Computed values

At the SCAN+rVV10 level, GdYSc2O6 [Pmn2_1, no. 31] (remark: doubtful: it includes the strain energy of another functional's geometry) shows a ΔE_mix vs. Pnma GdScO3 and Pnma YScO3 of 0.325 meV/atom.